First-principles data

At the PBEsol level, Au3CuIn2 (P-6m2) (at 12 GPa) shows a volume of 16.3 A^3/atom. According to PBEsol, monoclinic ordered MoS0.75Se0.75Te0.5 (Pm, No. 6) has a theoretical VBM–CBM gap of 0.49 eV. According to PBE+D4, orthorhombic ordered Ga0.5Al0.5As0.25P0.75 (Fmm2, No. 42) has a volume of 20.8 A^3/atom. At the WC level, AuCu3-type ScIn3 shows an average DOS within approximately ±0.2 eV of the Fermi level of 0.515 states/eV per atom. At the PBEsol level, rhombohedral CaCo2SnO6 (R32, No. 155) (external pressure of 6 GPa) shows a lattice constant a of 5.229 Å, a unit-cell edge length c of 12.06 Å, a mass density of 6.502 g cm⁻³, an average nearest-neighbor distance ⟨d_NN⟩ of 1.924 Å, a minimum first-shell coordination distance d_min of Sn of 2.059 Å and a distance from tin to the furthest atom in its first coordination sphere of 2.059 Å. At the PBE level, monoclinic Hf2ZrNbN4 (P2/m, No. 10) (+2.4% (001) biaxial strain) shows an average DOS within approximately ±0.2 eV of the Fermi level of 0.384 states/eV per atom, a strain energy E_s of 17.71 meV per atom and an avg. in-plane stress (+ = tension) of 9.994 GPa. According to PBEsol, wurtzite SiGe (P63mc) (-2.25% uniaxial strain along [1-100], other dimensions held) has a lowest zone-center optical phonon frequency (negative if imaginary) of 66.45 1/cm. According to PET-OMat-S (machine-learned potential), monoclinic PdRuSi2 (P21/m, No. 11) has a polycrystalline shear modulus in the Voigt-Reuss-Hill approximation of 81.93 GPa and a Young's modulus E in the Hill approximation of 211.6 GPa.